{"compound": "InScYN3", "space_group": "#12", "system": "(100) slab, 9.8 Å film", "method": "GGA-PBEsol", "ionization energy [eV]": 3.3}